Calculated properties

| formula | space group | measured | method | result |
|---|---|---|---|---|
| MgGe2F6 | C2/c | - | DFT-PBE | density 2.47 g/cm^3; decomposition energy ΔEd (compound minus competing phases) 6 meV atom⁻¹; cohesion energy 4.35 eV per atom |
| LiBPO4F | P21 | - | DFT-r2SCAN | density 2.52 g/cm^3; decomposition energy ΔEd (compound minus competing phases) 26 meV atom⁻¹; cohesion energy 5.55 eV per atom |
| CsAl(OH)4 | P4/n | - | DFT-PBE | density 2.77 g/cm^3; decomposition energy ΔEd (compound minus competing phases) -7 meV atom⁻¹; cohesion energy 4.22 eV per atom |
| Ba4CaCu2O6(CO3) | Amm2 | - | DFT-r2SCAN | density 5.33 g/cm^3; decomposition energy ΔEd (compound minus competing phases) -5 meV atom⁻¹; cohesion energy 5.32 eV per atom |
| ZnMoO4 | C2221 | ZnMoO4 (P-1): density = 4.34 g/cm³ | DFT-r2SCAN | density 2.46 g/cm^3; decomposition energy ΔEd (compound minus competing phases) 44 meV atom⁻¹; cohesion energy 5.02 eV per atom |
| V2ClF5 | Imm2 | - | DFT-r2SCAN | density 3.40 g/cm^3; decomposition energy ΔEd (compound minus competing phases) 50 meV atom⁻¹; cohesion energy 4.84 eV per atom |
| Sc2MgSi2 | P4/mbm | - | DFT-PBE | density 3.03 g/cm^3; cohesion energy 4.44 eV per atom; density of states at the Fermi energy 0.36 per eV per atom |
| NdSeCl | P-62m | - | DFT-PBE | density 5.88 g/cm^3; decomposition energy ΔEd (compound minus competing phases) 34 meV atom⁻¹ |
| CaYB8 | Cmmm | - | DFT-PBE | density 3.48 g/cm^3; decomposition energy ΔEd (compound minus competing phases) 2 meV atom⁻¹; cohesion energy 6.10 eV per atom; density of states at the Fermi energy 0.14 per eV per atom |
| Mn2As2O7 (manganese(II) diarsenate) | C2 | - | DFT-PBE | density 4.32 g/cm^3; decomposition energy ΔEd (compound minus competing phases) 160 meV atom⁻¹; cohesion energy 4.54 eV per atom |
| U3IrPt2Sn3 | P-62m | - | DFT-PBE | density 13.89 g/cm^3; decomposition energy ΔEd (compound minus competing phases) 26 meV atom⁻¹; cohesion energy 5.67 eV per atom; density of states at the Fermi energy 2.06 per eV per atom |
| LuVOs2 | Pm-3m | - | DFT-r2SCAN | density 15.88 g/cm^3; decomposition energy ΔEd (compound minus competing phases) 142 meV atom⁻¹; cohesion energy 6.57 eV per atom; density of states at the Fermi energy 0.19 per eV per atom |
| LiLuI4 | P2/c | - | r2SCAN+rVV10 | density 5.35 g/cm^3; decomposition energy ΔEd (compound minus competing phases) 35 meV atom⁻¹; cohesion energy 3.45 eV per atom |
| Li11Co6O16(O2) | P1 | - | r2SCAN+U | density 4.17 g/cm^3; decomposition energy ΔEd (compound minus competing phases) 93 meV atom⁻¹ |
| SrCoSiO5 | P-1 | - | r2SCAN+U | density 4.61 g/cm^3; decomposition energy ΔEd (compound minus competing phases) 118 meV atom⁻¹ |
| K5SbTe | P4/mmm | - | DFT-PBE | density 2.49 g/cm^3; decomposition energy ΔEd (compound minus competing phases) 27 meV atom⁻¹; cohesion energy 2.01 eV per atom |
| MnAg7O2 | R-3m | - | DFT-r2SCAN | density 9.18 g/cm^3; decomposition energy ΔEd (compound minus competing phases) 32 meV atom⁻¹; cohesion energy 3.47 eV per atom; density of states at the Fermi energy 0.32 per eV per atom |
| IrZn | R-3m | - | DFT-r2SCAN | density 15.44 g/cm^3; cohesion energy 4.50 eV per atom; density of states at the Fermi energy 0.36 per eV per atom |
| Fe3AlO6 | Ima2 | - | DFT-r2SCAN | density 4.62 g/cm^3; decomposition energy ΔEd (compound minus competing phases) 72 meV atom⁻¹; cohesion energy 5.48 eV per atom |
| Ca3Al2Si3O12 | Ia-3d | density = 3.5 g/cm³ (grossularite, specific gravity) | DFT-r2SCAN | density 3.60 g/cm^3; decomposition energy ΔEd (compound minus competing phases) -28 meV atom⁻¹; cohesion energy 6.39 eV per atom |
| NH2BrO4 | P1 | - | r2SCAN+D4 | density 2.48 g/cm^3; decomposition energy ΔEd (compound minus competing phases) 60 meV atom⁻¹ |
| EuYON | P4/mmm | - | DFT-r2SCAN | density 7.36 g/cm^3; decomposition energy ΔEd (compound minus competing phases) 12 meV atom⁻¹; cohesion energy 5.97 eV per atom; density of states at the Fermi energy 0.37 per eV per atom |
| LiMoF4 | Cmmm | - | r2SCAN+U | density 4.14 g/cm^3 |
| Ca2In | Pnma | - | DFT-PBE | density 3.33 g/cm^3; cohesion energy 2.42 eV per atom; density of states at the Fermi energy 0.78 per eV per atom |
| TmMnGe | Pnma | - | DFT-r2SCAN | density 8.58 g/cm^3; decomposition energy ΔEd (compound minus competing phases) -17 meV atom⁻¹; density of states at the Fermi energy 0.56 per eV per atom |
| ScZr2TaO8 | I-42m | - | DFT-r2SCAN | density 6.67 g/cm^3; decomposition energy ΔEd (compound minus competing phases) 49 meV atom⁻¹; cohesion energy 7.40 eV per atom |
| RhPd2PtZn4 | I4/mmm | - | DFT-r2SCAN | density 11.66 g/cm^3; decomposition energy ΔEd (compound minus competing phases) -8 meV atom⁻¹; cohesion energy 3.75 eV per atom; density of states at the Fermi energy 0.19 per eV per atom |
| KLaTiReO6 | C2/m | - | DFT-r2SCAN | density 6.88 g/cm^3; decomposition energy ΔEd (compound minus competing phases) 43 meV atom⁻¹; cohesion energy 6.20 eV per atom |
| BaAgP | P6_3/mmc | - | r2SCAN+rVV10 | density 5.95 g/cm^3; cohesion energy 3.87 eV per atom |
| monoclinic cobalt diantimonide | P2_1/c | density = 8.34 g/cm³ (300 K) | DFT-r2SCAN | density 8.34 g/cm^3; decomposition energy ΔEd (compound minus competing phases) 36 meV atom⁻¹; cohesion energy 3.36 eV per atom; density of states at the Fermi energy 0.11 per eV per atom |
| Sr6MgPdHg2 | Immm | - | DFT-r2SCAN | density 4.86 g/cm^3; decomposition energy ΔEd (compound minus competing phases) 63 meV atom⁻¹; cohesion energy 2.10 eV per atom; density of states at the Fermi energy 0.74 per eV per atom |
| Cr2B3 | Cmcm | density = 5.6 g/cm³ (orthorhombic) | DFT-PBE | density 5.78 g/cm^3; decomposition energy ΔEd (compound minus competing phases) 36 meV atom⁻¹; cohesion energy 5.83 eV per atom; density of states at the Fermi energy 0.68 per eV per atom |